According to LDA, Mg$_{2}$SnSiP$_{4}$ (space group I$\bar{4}$) has a reciprocal of the direction-averaged inverse hole effective mass of 0.419 m_e.

According to LDA, a free-standing 2D crystal of ScSbS$_{3}$ (space group P2$_{1}$/m) (2-layer-thick film) has a reciprocal of the direction-averaged inverse hole effective mass of 0.716 m_e.

At the PBEsol+D3(BJ) level, Sr$_{4}$SbTe$_{2}$Cl (space group I4/mmm) shows a reciprocal of the direction-averaged inverse hole effective mass of 0.458 m_e.

According to TASK, InSbO3 (space group R3m) has a reciprocal of the direction-averaged inverse hole effective mass of 2.016 m_e.

According to PBEsol, GaAl3As2SbP (space group Pm) (remark: doubtful) has a reciprocal of the direction-averaged inverse hole effective mass of 0.345 m_e.

According to LDA, BiNO$_{4}$ (space group Aem2) has a reciprocal of the direction-averaged inverse hole effective mass of 2.891 m_e.

According to PBEsol+D3(BJ), GaSBr (space group Pmn2$_{1}$) (remark: doubtful) has a reciprocal of the direction-averaged inverse hole effective mass of 1.192 m_e.

At the rev-vdW-DF2 level, a sheet of AgHS (space group Aem2) (4 layers) shows a reciprocal of the direction-averaged inverse hole effective mass of 0.396 m_e.

At the r²SCAN level, Sc$_{2}$V$_{2}$AsP$_{3}$O$_{16}$ (space group Cm) (remark: doubtful) shows a reciprocal of the direction-averaged inverse hole effective mass of 5.692 m_e.

According to r2SCAN+rVV10, a free-standing 2D crystal of GeAs$_{2}$Te$_{4}$ (space group R$\bar{3}$m) (layer number N = 1) has a reciprocal of the direction-averaged inverse hole effective mass of 0.276 m_e.

According to PBEsol, In$_{2}$HfO$_{5}$ (space group Cmcm) has a reciprocal of the direction-averaged inverse hole effective mass of 1.484 m_e, a VRH shear modulus G of 51.14 GPa, an E$_{VRH}$ of 138.5 GPa, a Poisson's ratio from the Hill-averaged bulk and shear moduli of 0.354 and a speed of sound (longitudinal, polycrystalline) of 5.644 km/s.

At the optPBE-vdW level, Ba$_{2}$LaAcO$_{4}$I$_{2}$ (space group Amm2) (remark: doubtful) shows a reciprocal of the direction-averaged inverse hole effective mass of 2.233 m_e.

At the r2SCAN+D3(BJ) level, a sheet of InGa3Se3S (space group Pm) (2 layers) shows a reciprocal of the direction-averaged inverse hole effective mass of 2.960 m_e.

According to r²SCAN, ScIn2Al2N5 (space group Cm) (remark: doubtful) has a reciprocal of the direction-averaged inverse hole effective mass of 1.444 m_e.

At the HLE17 level, CuAgB$_{2}$S$_{4}$ (space group I$\bar{4}$) shows a reciprocal of the direction-averaged inverse hole effective mass of 1.099 m_e.

At the BEEF-vdW level, SrGeF$_{6}$ (space group R$\bar{3}$m) shows a reciprocal of the direction-averaged inverse hole effective mass of 2.986 m_e.

According to r²SCAN, Fr$_{2}$NiHF$_{3}$ (space group Fmm2) (remark: doubtful) has a reciprocal of the direction-averaged inverse hole effective mass of 8.468 m_e.

According to r²SCAN, Ge6TeSe5 (space group Cm) (remark: doubtful) has a reciprocal of the direction-averaged inverse hole effective mass of 0.255 m_e.

According to r²SCAN, CsRb$_{2}$Ag$_{3}$Bi$_{2}$ (space group R$\bar{3}$m) has a reciprocal of the direction-averaged inverse hole effective mass of 0.583 m_e, a VRH shear modulus G of 8.84 GPa, an E$_{VRH}$ of 22.71 GPa, a C$_{11}$ of 28.55 GPa, a C$_{12}$ of 11.43 GPa and a C$_{13}$ of 12.03 GPa.

According to AM05, Rb$_{3}$K$_{2}$AgSb$_{2}$ (space group R$\bar{3}$m) (remark: doubtful) has a reciprocal of the direction-averaged inverse hole effective mass of 0.960 m_e.

According to rev-vdW-DF2, In$_{3}$GaTeSe$_{3}$ (space group Pm) (remark: doubtful: the gap is so narrow that the bands may be inverted) has a reciprocal of the direction-averaged inverse hole effective mass of 0.076 m_e.

At the AM05 level, Na2CdSiSe3S (space group Cm) shows a reciprocal of the direction-averaged inverse hole effective mass of 0.821 m_e and a mixing enthalpy with respect to I$\bar{4}$2m Na$_{2}$CdSiSe$_{4}$ and I$\bar{4}$2m Na$_{2}$CdSiS$_{4}$ of 1.910 meV per atom.

According to vdW-DF-cx, a free-standing 2D crystal of WMo$_{2}$Se$_{3}$Te$_{3}$ (space group Cm) (2-layer-thick film) (remark: doubtful) has a reciprocal of the direction-averaged inverse hole effective mass of 0.631 m_e.

According to TASK, AgInSeTe (space group Cc) has a reciprocal of the direction-averaged inverse hole effective mass of 0.260 m_e.

At the PBEsol level, Cd$_{2}$MgZnO$_{4}$ (space group P1) shows a reciprocal of the direction-averaged inverse hole effective mass of 0.386 m_e and a mixing enthalpy with respect to Cm CdZnO$_{2}$ and Cm CdMgO$_{2}$ of -0.606 meV per atom.

According to r²SCAN, a sheet of GaSF (space group Pnnm) (1 layer) has a reciprocal of the direction-averaged inverse hole effective mass of 0.582 m_e.

At the AM05 level, Rb2TeCl4I2 (space group I4/m) shows a reciprocal of the direction-averaged inverse hole effective mass of 1.462 m_e.

According to TM, Cs$_{5}$AgBr$_{4}$ (space group I4/mmm) has a reciprocal of the direction-averaged inverse hole effective mass of 0.685 m_e.

According to WC, K2MgGeS4 (space group C2) has a reciprocal of the direction-averaged inverse hole effective mass of 1.747 m_e.

At the GAM level, Rb$_{2}$NaZrOF$_{5}$ (space group I4mm) (remark: doubtful) shows a reciprocal of the direction-averaged inverse hole effective mass of 3.733 m_e.

According to rev-vdW-DF2, W$_{3}$Se$_{5}$Te (space group Cm) has a reciprocal of the direction-averaged inverse hole effective mass of 0.990 m_e.

According to LDA, Rb$_{4}$Mg$_{2}$IClBr$_{6}$ (space group C2/m) (remark: doubtful) has a reciprocal of the direction-averaged inverse hole effective mass of 0.952 m_e.